Calculated properties

r2SCAN predicts that Ti5C3Si2 (C2/m, #12) has a theoretical bandgap of 0.00 eV.
HSE06 predicts that a (001) slab of ScNb2O6 (P21/c, #14) (t_film = 5.7 Å) has a theoretical bandgap of 0.00 eV.